LaTiAl2O6 (space group P-3m1) by PBEsol+SOC -> density of states within about 0.2 eV of the Fermi energy 0.443 states/eV per atom, max. atomic spin moment ms 0.870 μB, maximum absolute m_orb over all atomic sites 0.013 μB
In5Ru4Fe (space group #123), under 2.5 GPa pressure by DFT (PBEsol) -> density of states within about 0.2 eV of the Fermi energy 1.107 states/eV per atom, spin polarisation near the Fermi level -27.28 %, max. atomic spin moment ms 2.111 μB
Co4PtNi (space group Pmm2) by HSE06 hybrid DFT -> density of states within about 0.2 eV of the Fermi energy 0.259 states/eV per atom, spin polarisation near the Fermi level -22.01 %, max. atomic spin moment ms 2.299 μB
InAlNb6 (space group #200) by HSE06 hybrid DFT -> density of states within about 0.2 eV of the Fermi energy 0.741 states/eV per atom
copper(I) selenide (space group #164) by DFT-LDA -> density of states within about 0.2 eV of the Fermi energy 0.474 states/eV per atom
SnPdCaGe (space group #160) by DFT (PBEsol) -> density of states within about 0.2 eV of the Fermi energy 0.420 states/eV per atom, ⟨vF⟩ 5.336 10⁵ m/s
Ag2Nb (space group #71), in the NbPd2 lattice by WC -> density of states within about 0.2 eV of the Fermi energy 0.591 states/eV per atom, ⟨vF⟩ 3.954 10⁵ m/s
Ti2AlN (space group P63/mmc) by r²SCAN+rVV10 -> density of states within about 0.2 eV of the Fermi energy 0.441 states/eV per atom
chrome carbide (space group #63), under uniaxial strain of +2.4% in the [010] direction by DFT-LDA -> density of states within about 0.2 eV of the Fermi energy 0.700 states/eV per atom
InLaMg2Si (space group #107) by M06-SX -> density of states within about 0.2 eV of the Fermi energy 0.393 states/eV per atom
GaAlNi4Ti2 (space group #123) by DFT-LDA (remark: doubtful: it relaxed to a cell whose proportions differ from the given one's by over 8%) -> density of states within about 0.2 eV of the Fermi energy 0.849 states/eV per atom
delta-titanium hydride (space group #225), uniaxial ε_[110] = +2%, ε⊥ = 0 by LAK -> density of states within about 0.2 eV of the Fermi energy 0.540 states/eV per atom, ⟨vF⟩ 1.973 10⁵ m/s, strain-induced change in total energy -0.054 meV atom⁻¹, uniaxial tensile stress (negative in compression) 1.637 GPa